First-principles data

* MgZn(TeO3)2 in C2/c: r²SCAN valence-band separation E_v1 − E_v2 0.07 eV
* SrPbGa₄O₈ in Imm2, #44: r²SCAN valence-band separation E_v1 − E_v2 0.06 eV
* WO₃ in P4̄2₁m, #113: r²SCAN valence-band separation E_v1 − E_v2 0.10 eV
* PrCdSbO in P4/nmm: r²SCAN valence-band separation E_v1 − E_v2 0.00 eV